Computed values

* chalcopyrite CdSiAs$_2$, germanium on the arsenic site, 1/16 substitution: DFT-PBEsol ΔE$_{sub}$ 1.1 eV
* Rh$_6$NiAl$_5$(010) in Cmmm, orthorhombic, 6.3 Å thick film: HISS (remark: doubtful) work function Φ 4.7 eV
* ZrTa2WC4, (11-20) film, about 8 Å thick: DFT-HSE06 DOS near E$_F$ (about ±0.2 eV) 0.301 states/eV per atom
* Mo$_6$Ag(100) in Fmmm, orthorhombic, 7.8 Å thick film: HSE12s work function Φ 3.8 eV
* Mg$_2$TaPt$_3$(101) in P4/mmm, tetragonal, 11.1 Å thick film: HISS calculated band-gap energy 0.0 eV
* Mg$_8$SiGe$_3$ in Pm$\bar{3}$m, cubic: DFT-PBEsol V/N 21 Å³ per atom
* CdZn$_4$S$_3$Te$_2$(100) in Imm2, orthorhombic, 8.1 Å thick film: DFT-PBEsol EA 3.8 eV
* AlCu in P21/m, (010) surface, 11.9 Å film: DFT (LDA) (remark: doubtful: it includes the strain energy of another functional's geometry) surface formation energy 1.6 J/m^2
* La$_2$Cu$_6$Al in P$\bar{3}$m1, trigonal: MS-B86bl (remark: doubtful: it includes the strain energy of another functional's geometry) formation enthalpy -0.2 eV atom⁻¹
* Ba3Au2Ge4 in C2/m: PET-OMat-S (machine-learned potential) (remark: without LO-TO splitting) top zone-centre optical mode 208 1/cm
* Hf$_3$TiIn(001) in Cmcm, orthorhombic, 8.7 Å thick film: DFT-PBEsol surface formation energy 1.8 J/m^2
* KBiSSe(11$\bar{2}$0) in R3m, rhombohedral, 10.4 Å thick film: rMS-RPBEl EA 2.8 eV
* Y$_3$NiZn$_2$Al$_3$(10$\bar{1}$0) in P$\bar{6}$2m, hexagonal, 6.0 Å thick film: DFT-PBEsol surface formation energy 1.5 J/m^2
* Sr$_2$Zn$_6$Ga$_3$, (10$\bar{1}$0) thin film, approximately 13 Å thick, indexed in the unit cell of the ordered structure: DFT (LDA) work function Φ 3.0 eV
* MgMnIn$_4$S$_8$ in R3m, rhombohedral: HISS (remark: not the ground state) calculated largest eigenvalue gap in the neighborhood of the Fermi level 1.630 eV, calculated HOMO-LUMO gap 1.630 eV, largest on-site spin moment 4.592 μ_B
* CsBF$_4$(010) in Pnma, orthorhombic, 8.7 Å thick film: DFT-HSE06 VBM depth below vacuum 9.9 eV
* InGa$_3$Se$_4$, freestanding sheet: DFT-PBEsol (remark: doubtful) VBM depth below vacuum 5.9 eV
* MgZn$_5$S$_2$Se$_4$ in Cm, monoclinic, neutral magnesium antisite on the zinc site (site 5 of 5), pure-element reservoirs, 24-atom supercell: PET-OMat-S (machine-learned potential) E$_{form}$ -1.0 eV
* Pd4Cu3Sn2 in C2/m, neutral Sn vacancy, 36-atom cell: DFT-PBEsol DOS near E$_F$ (about ±0.4 eV) 0.348 states/eV per atom
* LaIr$_2$B$_2$C(100) in I4/mmm, tetragonal, 7.7 Å thick film: r²SCAN+SOC surface formation energy 2.1 J/m^2
* HfTi$_2$Si$_2$(100) in P4/mbm, tetragonal, 3.4 Å thick film: PBEsol+DMFT largest paramagnetic-state d-shell local moment at long times 0.347 μ_B, max. d-shell μ$_{inst}$ 1.673 μ_B, mass enhancement m*/m 1.212
* MgLaZnIn(110) in F$\bar{4}$3m, cubic, 10.2 Å thick film: DFT-r2SCAN average nearest-neighbor distance 3.066 Å, height difference between the highest and lowest nuclei in the film 8.585 Å, smallest interatomic separation 3.030 Å
* Sr$_4$Ta$_3$NbO$_{14}$ in Amm2, orthorhombic: DFT-r2SCAN average distance between Nb and its 6 nearest neighbours 2.010 Å
* Au$_5$BiS$_4$(100) in P$\bar{1}$, triclinic, 8.1 Å thick film: r²SCAN+SOC EA 4.6 eV